Simulation summary

Compound  Symmetry  Case  Theory  Remark  Local spin population from Voronoi analysis [electrons]
HfO2  Pca21  La on Hf's site next to La on Hf's site, charge -1, spin 1/2, about C1 symmetry, nucleus: La with 8 O at 2.21 to 3.02 Å, part of the defect, 4.72 Å from the atom with the most spin  PBEsol on HSE06 geometries  this charge is never the stable one; the defect's images may have set the spin's place; the electron may be partly the host's own  0.012